Simulation summary

DD-PBE0 on HSE06 geometries predicts that an Al dopant on a Si site adjacent to the H interstitial in β-silicon nitride (charge -1, spin 1/2, about Cs symmetry, nucleus: Si with 4 N at 1.73 to 1.74 Å, 2.74 Å from the atom with the most spin) (remark: this charge is never the stable one) has a Voronoi spin population of the atom of -0.001 electrons.

scalar-relativistic CCSD(T) predicts that the isolated neutral Co–Re diatomic system (energy: CM frame, scattering: classical, potential: repulsive part, state: lowest found) (remark: not checked against measurements; less sure, as one determinant describes the pair poorly) has a diffusion cross section at 100 eV of 3.96 Å².

HSE06+rVV10 on r2SCAN+rVV10 geometries predicts that one Rh atom on a free-standing h-BN sheet, one layer thick, with a 21.8° grain boundary built from 5-7 dislocation cores with N-N bonds (remark: the same calculation in r2SCAN+rVV10 missed its lab check) has a binding energy at the global-minimum site with respect to the free atom, positive if bound of 1.27 eV and an energy at the most stable site relative to an adatom on the pristine sheet of -0.31 eV.

r2SCAN+rVV10//rev-vdW-DF2 gives the elementary step MoO2Br2* → MoO2Br* + Br* on Si-terminated MoSi2(10-11) (hexagonal phase) (remark: the same calculation in rev-vdW-DF2 missed its lab check) an intrinsic activation energy of the surface step, from the adsorbed reactant of 0.04 eV and a transition-state level on the energy profile, with the gas-phase reactant as zero of -3.84 eV.

r²SCAN gives ruthenium aluminide (space group Pm-3m) (uniaxial tension along [111] superimposed on a constant hydrostatic pressure of 8 GPa, other stress components relaxed, stress and strain relative to the hydrostatic state) (remark: run without spin, though a magnetic state lies lower at the highest stress; past the first instability in r2SCAN) a true tensile stress at 15% strain of 27.9 GPa, a true tensile stress at 17.5% strain of 28.5 GPa, a true tensile stress at 20% strain of 28.4 GPa, a true tensile stress at 22.5% strain of 28.2 GPa, a true tensile stress at 25% strain of 28.4 GPa and a true tensile stress at 27.5% strain of 28.3 GPa.

r2SCAN-D4//ωB97X-D3(BJ) gives the gas-phase dissociation MoO(Me-amd)2 → Mo(Me-amd)2 + O (Me-amd: N,N'-dimethylacetamidinato) (remark: not checked against measurements) a ΔE_diss(0 K) of 7.07 eV.

LAK on r2SCAN geometries gives an O atom (bonded to 1 In and 3 Zn at 1.91 to 2.25 Å) in amorphous multicomponent oxide with In, Ga and Zn cations in a mole ratio of 1:1:4 (quenched structure 2, no defects) (remark: such values missed their lab check; a learned potential made the glass; the sign means little, as η is near 1) an oxygen-17 quadrupolar coupling C_Q of -0.64 MHz.

optB88-vdW//PBE0-D3(BJ) predicts that the gas-phase reaction RuOF → RuF + O (remark: not checked against measurements; a ground state's spin is unsure; spin-orbit coupling is treated only roughly) has a ΔHr(T = 298 K) of 603.5 kJ/mol.

r²SCAN gives an In atom (bonded to 6 O; 3.51 Å from the defect) at an O vacancy holding two H (charge 0; as two H on metals; the missing O was bonded to 1 In, 1 Ga and 1 Zn; nearest metals Zn at 1.9 Å, Ga at 1.9 Å, In at 2.3 Å, Zn at 3.4 Å and Zn at 3.5 Å) in amorphous multicomponent oxide with In, Ga and Zn cations in a mole ratio of 5:1:6 (remark: such values missed their lab check, which had only other elements; a learned potential made the glass) an indium-115 quadrupolar coupling C_Q of 234 MHz and a quadrupolar asymmetry parameter ηQ of 0.44.

harmonic transition-state theory on rev-vdW-DF2 gives the elementary step C6H6* + O* → cyclo-CCHCHCHCHCH* + OH* over Ir(111) (remark: this method missed its lab check on barriers) a log10 of the forward rate coefficient in s⁻¹ per surface site at 200 °C, for unit coverages of the reactants of -4.6, a log10 of the forward rate coefficient in s⁻¹ per surface site at 300 °C, for unit coverages of the reactants of -1.4, a log10 of the forward rate coefficient in s⁻¹ per surface site at 400 °C, for unit coverages of the reactants of 0.8 and a log10 kb (s⁻¹ per site, unit coverages) at 300 °C of 5.0.

LAK on r2SCAN geometries gives SiGe (F-43m) at 6.25% Tl occupancy of the Ge site (1.5×10²¹ Tl atoms per cm³) (ordered alloy, neutral dopants in a periodic supercell, undoped r2SCAN lattice parameters, without SOC) (remark: not checked against measurements; the mass is rough, as the band is strongly mixed) a Fermi-surface band velocity as a fraction of the undoped band's, corrected for folding by the dopant superlattice of 0.99.

r2SCAN+rVV10 gives the reaction Hf(MeCp)2Me(OMe) → Hf(MeCp)2(OMe)* + Me* (Hf(MeCp)2Me(OMe) = methoxo(methyl)bis(methylcyclopentadienyl)hafnium) on clean W(110) (in-plane cell area 1.13 nm²) (remark: this method missed its lab check on barriers; a lower path may exist; crowded by its periodic images; the adsorbed molecule has a nearly broken bond; the saddle may be that of another motion) an activation energy Ea referenced to the adsorbed state of 0.03 eV.

RPBE//r2SCAN+rVV10 predicts that the reaction O-H* + O-SiH(NMe2)2* → (O)2SiH(NMe2)* + HNMe2 (later ligand exchange; following O-H* + SiH(NMe2)3 → O-SiH(NMe2)2* + HNMe2; the grafted Si is bonded to one O of the surface) on amorphous InGaZnO4 with 6.9×10¹⁴ OH/cm² (in-plane supercell area 1.16 nm²) (remark: not checked against measurements; may be largely strain; one patch of a glass that a learned potential made) has a net reaction energy to the desorbed, separated products of 0.50 eV, a reaction energy with products still adsorbed of 0.56 eV and an energy of desorption of the gaseous product of -0.07 eV.

r2SCAN with semicore states predicts that a Zn atom (bonded to 3 O at 1.90 to 2.00 Å) in amorphous multicomponent oxide with In, Ga and Zn cations in a mole ratio of 2:2:1 (quenched structure 7, no defects) (remark: such values missed their lab check; a learned potential made the glass) has a ⁶⁷Zn quadrupole coupling C_Q (eQV_zz/h) of 41.6 MHz.

transition-state theory on r2SCAN+rVV10 predicts that the etch step H2O2(g) → H2O (near the surface, with no covalent bond to it) + O (on a further Si and its neighbour Si), with the surface's Si-Si parted (the first reaction of H2O2 near the Si-Si dimer bond of (*Si)2(*SiH)SiH; biaxially strained by +2%) on Si(100)-2×1 with the dangling bond of every dimer atom saturated by one H (A_cell = 1.23 nm²) (remark: this method missed its lab check on barriers; another bond may react more easily) has a log base 10 of the number of barrier crossings per second per open site from the gas at 25 °C and 1 Torr of -5.4, a log base 10 of the number of barrier crossings per second per open site from the gas at 250 °C and 1 Torr of -2.1, a log base 10 of the number of barrier crossings per second per open site from the gas at 600 °C and 1 Torr of -0.1, a log10(k/s⁻¹) for barrier crossing from the adsorbed state at 25 °C of -0.4, a log10(k/s⁻¹) for barrier crossing from the adsorbed state at 250 °C of 4.7 and a log10(k/s⁻¹) for barrier crossing from the adsorbed state at 600 °C of 7.5.

r2SCAN+rVV10 gives the reaction Si-CH3 + NH3 → Si-NH2 + CH4 of one molecule with one Si-CH3 bond in porous methylated silica glass (SiCOH) containing two CH3 groups per three Si (modeled by Si27C18O45H54) (representative scissile bond of 1.84 Å, attacked Si center bearing 3 O and 1 C, departing C bearing 3 H and 1 Si, angled 109°, 111° and 112° from that bond) (remark: barely checked against measurements; the glass is a bond-switching model; probably about 0.2 eV too low, to judge by coupled cluster on molecules) a reaction barrier measured from the free molecule and the empty glass of 2.21 eV and a ΔE‡ relative to the molecule's lowest minimum beside the bond of 2.60 eV.